Task: estimate the r2SCAN+rVV10 result for a tetragonal P4mm PbTiO3(001) ferroelectric capacitor with Pt(001) electrodes under short-circuit boundary conditions (17 cation planes thick, ending in PbO, fcc Pt strained to fit the film, single domain, with Ba in place of all the outermost cations at its top interface, polarized toward the top interface, planes counted from the interface that the polarization points away from) (remark: not checked against measurements).
Answer: polar cation–anion offset (out of plane, cation plane no. 1) 0.40 angstrom, polar cation–anion offset (out of plane, cation plane no. 2) 0.23 angstrom, polar cation–anion offset (out of plane, cation plane no. 3) 0.34 angstrom, polar cation–anion offset (out of plane, cation plane no. 4) 0.26 angstrom, polar cation–anion offset (out of plane, cation plane no. 5) 0.33 angstrom and polar cation–anion offset (out of plane, cation plane no. 6) 0.26 angstrom

Task: estimate the r2SCAN+rVV10 result for a shorted capacitor of polar (Pca21) ZrO2 (111) between V-ended VN(111) electrodes (6 cation planes thick, rock-salt VN strained to fit the film, abrupt single-domain model, polarization counted from cubic fluorite, planes counted from the interface that the polarization points away from) (remark: not checked against measurements; the electrode is strained by up to 6.5%; an electrode reconstructed; the film became distorted at an interface).
Answer: polar cation–anion offset (out of plane, cation plane no. 1) 0.26 angstrom, polar cation–anion offset (out of plane, cation plane no. 2) 0.19 angstrom, polar cation–anion offset (out of plane, cation plane no. 3) 0.19 angstrom, polar cation–anion offset (out of plane, cation plane no. 4) 0.19 angstrom, polar cation–anion offset (out of plane, cation plane no. 5) 0.18 angstrom and polar cation–anion offset (out of plane, cation plane no. 6) 0.11 angstrom